[DFT (PBEsol)] ordered NbAs0.5P1.5 (space group Cm, No. 8) (remark: without LO-TO splitting): highest Γ-point phonon frequency = 393 cm^-1
[PET-OMat-S (machine-learned potential)] Zr2Ti2Pt3Si5 (space group C2) (remark: without LO-TO splitting): highest Γ-point phonon frequency = 416 cm^-1
[GFN1-xTB (tight binding)] WSSe, isolated sheet, -0.8% biaxial strain in its plane (remark: without LO-TO splitting): highest Γ-point phonon frequency = 426 cm^-1
[PET-OMAD-S (machine-learned potential)] Mg4PBr5 (space group P-62m, No. 189), on the lattice of Mg4PCl5 (remark: without LO-TO splitting): highest Γ-point phonon frequency = 434 cm^-1